DFT results

hybrid DFT (HSE06) run on Li2SnS2Se [Cmc21] (remark: doubtful: it includes the strain energy of another functional's geometry) finished: heat of formation = -1.0 eV per atom
DFT (LDA) run on PtNi6Ge [P-6m2], no spin (remark: doubtful: it includes the strain energy of another functional's geometry) finished: energy with respect to the ferromagnetically initialized state = 0.29 meV per Ni atom
DFT (r2SCAN) run on PbSi8C [R3m] finished: bulk modulus B_0 = 86 GPa
hybrid DFT (HSE06) run on Fe6Co2MnNi [P4mm] (remark: doubtful: the cell isn't fully relaxed) finished: net magnetization = 2.6 μB/atom